First-principles data

Calculations on the etch step (*Ge)(*GeH)2Ge• + PF5(g) → (*Ge)(*GeH)2GeF + PF4(g) (the dangling bond taking F from PF5) on H-terminated Ge(110) (one H per surface Ge atom) (cell area 1.36 nm²) with r2SCAN+rVV10 (remark: a state is metallic, and so sensitive to the k-mesh) yield a ZPE(TS) − ZPE(adsorbed reactant) of -0.03 eV and a ΔZPE for reactant adsorption of -0.02 eV.